At the r2SCAN level, the (010) monoclinic Ti6C5N surface (C2/m, #12) (t_film = 13.5 Å) (remark: doubtful: it includes the strain energy of another functional's geometry) shows a γ_surf of 4.04 J m-2. According to PBE, the neutral nitrogen self-interstitial in rock-salt AlN (32-site supercell) has a maximum change in position of a host atom of 0.642 angstrom. In experiments on InAs (cubic, F-43m), the electron affinity is 4.9 eV. At the PBEsol+D3 level, the (10-10) wurtzite InAs surface (t_film = 14.9 Å) shows a CBM depth below vacuum of 4.28 eV. According to r2SCAN, the (100) surface of RuGeS (Pmn21) (7.4 Å film) (remark: doubtful: the gap is so narrow that the bands may be crossed or inverted) has a calculated lowest direct band-gap energy E_dir of 0.085 eV. At the PBEsol level, the (100) orthorhombic Rb3Cs3Cl3IBr2 surface (Cmm2, #35) (t_film = 8.7 Å) shows an ionization energy of 5.06 eV. According to PBE, a (001)-oriented film of Mg2Zn intermetallic (~10 Å slab cut parallel to {0001} of the hexagonal parent structure, with Ag occupying the outermost Mg sites) has a workfunction of 4.32 eV. At the PBE+D3(BJ) level, a sheet of WMoSSe3 (Cm) (2 layers) shows an ionization energy of 5.31 eV. At the r2SCAN level, neutral antisite zirconium on the titanium sublattice in rhombohedral HfZr2TiN4 (hafnium zirconium titanium nitride) (R3m, #160) (32-site supercell) shows a density of states N(E) averaged over approximately E_F ± 0.4 eV of 0.326 states/eV per atom. At the r2SCAN level, rhombohedral AsSbSeTe2 (R3m, #160) (remark: doubtful: it includes the strain energy of another functional's geometry) shows a ΔH_f of -0.09 eV/atom. At the r2SCAN level, neutral antisite tungsten on the niobium sublattice in hexagonal NbWC2 (niobium tungsten carbide) (P-6m2, #187) (32-site supercell) shows a density of states N(E) averaged over approximately E_F ± 0.4 eV of 0.350 states/eV per atom. At the revPBE level, S substituting for N (site 2 of 4) in alpha-Si3N4 (P31c) (1 in 16) shows a total magnetization of the cell of 0.955 μ_B and a maximum atom-resolved spin moment of 0.167 μ_B. According to PET-OMat-S (machine-learned potential), the (0001) C40 VSi2 surface (t_film = 4.2 Å) has a γ_surf of 1.96 J m-2. According to PBE, the (11-20) rhombohedral Al3Ga2Sb4As surface (R3m, #160) (t_film = 8.7 Å) has a γ_surf of 0.49 J m-2. At the PBEsol level, TiMo (Cmmm) shows a volume per atom of 15.4 Å³ per atom. At the HSE03 level, monoclinic Cs3KPb2O6 (cesium potassium lead oxide) (Pm, #6) (remark: doubtful: it includes the strain energy of another functional's geometry) shows a Cs2PbO3–K2PbO3 mixing energy (Cmcm endmembers as reference) of 4.176 meV/atom. According to PBE, a substitutional nitrogen impurity at the oxygen site in rutile TiO2 (P42/mnm, #136) (on 1 of 16 sublattice sites) (remark: doubtful) has a maximum atom-resolved spin moment of 0.478 μ_B.